Simulation summary

## trigonal KLiHfF₆ (space group #163)
r²SCAN results
single-axis rms displacement u_rms (K, 298 K): 0.156 Å
single-axis rms displacement u_rms (Li, 298 K): 0.166 Å
single-axis rms displacement u_rms (Hf, 298 K): 0.130 Å
single-axis rms displacement u_rms (F, 298 K): 0.169 Å

## orthorhombic LiAsF₆·H₂O (space group #74)
r²SCAN results
single-axis rms displacement u_rms (Li, 298 K): 0.145 Å
single-axis rms displacement u_rms (H, 298 K): 0.208 Å
single-axis rms displacement u_rms (As, 298 K): 0.108 Å
single-axis rms displacement u_rms (O, 298 K): 0.134 Å
single-axis rms displacement u_rms (F, 298 K): 0.156 Å

## CaFeF4 (space group C2/c)
r2SCAN+U results
single-axis rms displacement u_rms (Ca, 298 K): 0.086 Å
single-axis rms displacement u_rms (Fe, 298 K): 0.089 Å
single-axis rms displacement u_rms (F, 298 K): 0.110 Å

## orthorhombic RbY₂CuS₄ (space group #63)
r²SCAN results
single-axis rms displacement u_rms (Rb, 298 K): 0.117 Å
single-axis rms displacement u_rms (Y, 298 K): 0.085 Å
single-axis rms displacement u_rms (Cu, 298 K): 0.110 Å
single-axis rms displacement u_rms (S, 298 K): 0.091 Å